Calculations on the lanthanum indium germanide La4InGe (P2_1/m, monoclinic) with DFT (r2SCAN) yield a heat of formation of -0.6 eV per atom.
Calculations on La6CuAl (I4/mmm) with DFT (r2SCAN) yield a heat of formation of -0.1 eV per atom.
Calculations on Ca3MgPt8 (R3m) with DFT (r2SCAN) yield a heat of formation of -0.9 eV per atom.
With DFT (r2SCAN), we obtain for BaPt (Cmcm) a heat of formation of -0.8 eV per atom.
Calculations on VWAl intermetallic (P3m1, trigonal) with DFT (r2SCAN) yield a heat of formation of -0.2 eV per atom.
With DFT (r2SCAN), we obtain for the calcium lutetium sulfide CaLu2S4 (Pnma, orthorhombic) a heat of formation of -2.4 eV per atom.
Calculations on the lanthanum nickel platinum arsenide La2Ni4PtAs3 (P-4m2, tetragonal) with DFT (r2SCAN) yield a heat of formation of -0.8 eV per atom.
With DFT (r2SCAN), we obtain for the gallium aluminum germanide Ga12Al6Ge (R-3, rhombohedral) a heat of formation of 0.1 eV per atom.